Nb2WCN2 (P-6m2) by DFT-PBEsol => E_f -0.75 eV atom⁻¹